Calculated properties

wurtzite GaN [P63mc], Hg on Ga's site, charge 0, spin 1/2, about Cs symmetry, nucleus: Ga with 4 N at 1.94 to 1.95 Å, 1.95 Å from the atom with the most spin by HSE06 hybrid DFT (remark: the isotropic part lacks core polarization) -> Fermi contact term for ⁶⁹Ga -79.6 MHz, dipolar hyperfine coupling T(⁶⁹Ga) (A∥ = A_iso + 2T) 2.07 MHz
cubic gallium monoarsenide, arsenic-on-gallium antisite defect complexed with a substitutional tellurium impurity at the arsenic site, charge 0, spin 1/2, about C3v symmetry, nucleus: Ga with 4 As at 2.44 to 2.45 Å, 7.13 Å from the atom with the most spin, mean of 3 alike by PBEsol on HSE06 geometries (remark: rough, as it's sensitive to the k-mesh; the isotropic part lacks core polarization) -> Fermi contact term for ⁶⁹Ga 40.3 MHz, dipolar hyperfine coupling T(⁶⁹Ga) (A∥ = A_iso + 2T) 1.41 MHz
HfZrO4 (hafnium zirconate) [Pc], substitutional gallium impurity at the hafnium site complexed with a substitutional nitrogen impurity at the oxygen site, polar orthorhombic phase, Hf and Zr in alternate (001) planes, charge +3, spin 1/2, on the O site with 1 Hf and 2 Zr at a mean 2.11 Å, about C1 symmetry, nucleus: Ga with 4 O at 1.84 to 1.97 Å and 1 N at 1.93 Å, part of the defect, 1.93 Å from the atom with the most spin by DD-PBE0 on HSE06 geometries (remark: the isotropic part lacks core polarization) -> Fermi contact term for ⁶⁹Ga 153 MHz, dipolar hyperfine coupling T(⁶⁹Ga) (A∥ = A_iso + 2T) 14.6 MHz
β-gallium sesquioxide, substitutional beryllium impurity at the gallium site complexed with a substitutional titanium impurity at the gallium site, charge +1, spin 1/2, on the Ga site with 4 O at a mean 1.84 Å and the Ga site with 6 O at a mean 2.00 Å, about Cs symmetry, nucleus: Ga with 6 O at 1.91 to 2.10 Å, 2.1 Å from the atom with the most spin, mean of 2 alike by DD-PBE0 on HSE06 geometries (remark: the isotropic part lacks core polarization) -> Fermi contact term for ⁶⁹Ga -46.8 MHz, dipolar hyperfine coupling T(⁶⁹Ga) (A∥ = A_iso + 2T) -0.83 MHz
cubic gallium monophosphide, substitutional tin impurity at the phosphorus site, charge +1, spin 1, about C3v symmetry, nucleus: Ga with 3 P at 2.35 Å and 1 Sn at 2.53 Å, 2.53 Å from the atom with the most spin by HSE06 hybrid DFT (remark: the ground state is unsure; rough, as it's sensitive to the k-mesh; the isotropic part lacks core polarization) -> Fermi contact term for ⁶⁹Ga -49.8 MHz, dipolar hyperfine coupling T(⁶⁹Ga) (A∥ = A_iso + 2T) -1.76 MHz
low quartz (silicon(IV) oxide), substitutional gallium impurity at the silicon site complexed with a substitutional gallium impurity at the silicon site, charge -1, spin 1/2, about C1 symmetry, nucleus: Ga with 4 O at 1.78 to 1.90 Å, part of the defect, 1.9 Å from the atom with the most spin by DD-PBE0 on HSE06 geometries (remark: the isotropic part lacks core polarization) -> Fermi contact term for ⁶⁹Ga -79.3 MHz, dipolar hyperfine coupling T(⁶⁹Ga) (A∥ = A_iso + 2T) 1.73 MHz